{"compound": "Sc6NbO12", "space_group": "R-3", "system": "V_O[0] (3-fold site), 38-atom cell, μi = μi(pure element)", "method": "TM", "remark": "doubtful: it includes the strain energy of another functional's geometry", "defect formation energy [eV]": -0.5}
{"compound": "AgTl2AsSe4", "space_group": "P1", "system": "H_i[0], 32-atom cell, μi = μi(pure element)", "method": "PBEsol", "defect formation energy [eV]": 0.8}
{"compound": "Sr4Ca4MgAg3", "space_group": "P1", "method": "PET-OMat-S (machine-learned potential)", "bulk modulus [GPa]": 21}
{"compound": "Cd3Zn2S2Se3(11-20) surface", "space_group": "R3m", "system": "4.1 Å thick film", "method": "optPBE-vdW", "calculated smallest direct gap [eV]": 2.071}